First-principles data

r2SCAN gives a neutral native Au interstitial in AlAu6La2 [P-3m1, trigonal] (cell size N_atoms = 27) a largest host-atom relaxation distance of 0.557 Å.

HSE06 predicts that changchengite (BiIrS) has a polycrystalline longitudinal sound velocity of 4.607 km/s, a transverse wave speed c_T in a polycrystalline solid of 2.676 km/s and a Debye temperature from elastic wave velocities of 329.3 K.

PET-OMat-S (machine-learned potential) predicts that a neutral interstitial N atom in Ni5Pt5Co2 [C2/m, monoclinic] (36-atom cell, chemical potentials of the pure elements) has a ΔE_f of 1.15 eV.

PET-OMAD-S (machine-learned potential) predicts that ordered BeMg2Te0.5SeS1.5 [Cm, monoclinic] has a Hill-averaged shear modulus G_H of 18.42 GPa, a Hill Young's modulus E_H of 49.68 GPa, a maximum phonon frequency at Γ (simulation cell) of 529.2 1/cm, a formation energy referenced to the Cm phases of BeMg2Te2Se and BeMg2SeS2 of 52.15 meV/atom, a Poisson's ratio (Hill) of 0.349 and a polycrystalline longitudinal sound velocity of 5.053 km/s.

HSE06 predicts that CuAu2Y3Mg3 [P31m, trigonal] has an electronic density of states near the Fermi level (within about 0.4 eV) of 0.655 states/eV per atom.

r2SCAN gives Y incorporated on the Eu sublattice in Mg2EuSb2 [P-3m1, trigonal] (1 out of 6) a substitution energy E_sub of 0.94 eV.

PBEsol gives a (100) slab of Ni2PtFe3 [Pmma, orthorhombic] (d_slab = 3.6 Å) a mean nearest-neighbour distance of 2.402 Å, a slab thickness between the outermost nuclei of 1.995 Å and a smallest interatomic separation of 2.335 Å.

PBEsol gives Zr4C2NO [Cmmm, orthorhombic] a polycrystalline longitudinal sound velocity of 7.982 km/s, a transverse wave speed c_T in a polycrystalline solid of 4.726 km/s and a Debye temperature from elastic wave velocities of 676.0 K.